{"compound": "Ga5AlP2As4", "space_group": "#25", "system": "neutral point defect As_Ga (site 4 of 5), 24 atoms/cell", "method": "r2SCAN meta-GGA", "mean outward relaxation of the nearest neighbours around the defect [Å]": 0.127, "maximum atomic displacement in the host lattice [Å]": 0.130}
{"compound": "K2AgNiBr6", "space_group": "R-3", "system": "(10-10) surface, 6.3 Å film", "method": "GGA-PBEsol", "specific surface energy [J m-2]": 0.18}
{"compound": "Hf2SiAsTe2", "system": "neutral point defect V_Si in a sheet, relative to the pure elements, supercell of 54 atoms", "method": "GGA-PBEsol", "E_f [eV]": 1.10}
{"compound": "Ni3Sn2Sb", "space_group": "#63", "system": "(110) surface, 11.8 Å thick layer", "method": "GGA-PBEsol", "density of states N(E) averaged over approximately EF ± 0.2 eV [states/eV per atom]": 0.579}
{"compound": "Ca2MgZn4Ge3", "space_group": "#115", "system": "point defect In_Mg, substitution level 1/4", "method": "r2SCAN meta-GGA", "substitution energy [eV]": 0.15}
{"compound": "CaPS3", "space_group": "#12", "method": "rev-vdW-DF2", "remark": "without LO-TO splitting", "maximum zone-center phonon frequency (no LO-TO splitting) [cm⁻¹]": 543}
{"compound": "PtCu2Al", "space_group": "#12", "system": "(010) surface, 5.5 Å thick layer", "method": "DFT-LDA", "density of states N(E) averaged over approximately EF ± 0.2 eV [states/eV per atom]": 0.475}
{"compound": "ordered In0.25Al0.75Sb", "space_group": "#121", "method": "HSE06 hybrid DFT", "theoretical max. energy gap near EF [eV]": 1.602, "theoretical gap between the highest occupied and lowest unoccupied levels [eV]": 1.602}
{"compound": "La2YLuO6", "space_group": "#146", "system": "neutral point defect O_i, 30 atoms/cell", "method": "HSE06 hybrid DFT", "theoretical max. energy gap near EF [eV]": 5.597, "theoretical gap between the highest occupied and lowest unoccupied levels [eV]": 5.597}
{"compound": "Sc2RuGeSi", "space_group": "#12", "system": "(010) surface, 4.0 Å thick layer", "method": "GGA-PBEsol", "theoretical band gap [eV]": 0.00}
{"compound": "CaRhAl5", "space_group": "#123", "system": "point defect Cd_Al (12-fold site), substitution level 1/20", "method": "HSE06 hybrid DFT", "density of states N(E) averaged over approximately EF ± 0.4 eV [states/eV per atom]": 0.313}
{"compound": "Ti5TaIr2", "space_group": "#115", "method": "PBEsol+DMFT", "largest long-lived d-shell local moment in the paramagnetic state [μ_B]": 0.192, "highest instantaneous on-site magnetic moment of the d electrons [μ_B]": 1.624}